Computed values

compound & system & method & remark & result \\
\hline
hydroxylated α-Al$_2$O$_3$(0001) surface with 15.3 bridging OH groups per nm² & band of the O-H stretch of OH bonded to two Al (one mode per cell) at the reacting site after the step O-H* + Hf(MeCp)2Me(OMe) → O-Hf(MeCp)2(OMe)* + CH4, 1.4 nm² cell & GGA-PBEsol & not checked against measurements; the product may have lower forms & infrared intensity (per cell, field normal to the surface) 23 km/mol \\
otherwise H-terminated Si(110) & band of the antisymmetric deformation of GeH3 bonded to Si (2 modes per cell) at the reacting site before the step GeH3* → GeH* + H2(g) (at two bonded surface atoms (Si-GeH3 and Si-H)), 1.3 nm² cell & GGA-PBEsol & not checked against measurements; rough, from few k-points & infrared intensity (per cell, summed over both in-plane directions) 110 km/mol \\
a-SiO$_2$ terminated by OH at an areal density of 4.1 nm⁻² & band of the C-H stretch of CH2 bonded to C and N (the lower in wavenumber of 2 such; one mode per cell) at the reacting site before the step O-H* + O-Hf(NEtMe)3* → (O)2Hf(NEtMe)2* + HNEtMe (earlier: Hf(NEtMe)4 binds at O-H and loses NEtMe as HNEtMe), 1.5 nm² cell & rev-vdW-DF2 & not checked against measurements; one small patch, and a learned potential made the glass & infrared intensity (per cell, field normal to the surface) 22 km/mol \\
(0001)-oriented β-Si$_3$N$_4$ with 6.0 NH$_2$ and 6.0 NH surface species per nm² & band of the symmetric N-H stretch of weakly hydrogen-bonded NH2 bonded to Si (one mode per cell) at the reacting site before the step N-H* + SiH2I2 → N-SiH2I* + HI, 1.5 nm² cell & r2SCAN+rVV10 & not checked against measurements & infrared intensity (per cell, field normal to the surface) 0.0 km/mol \\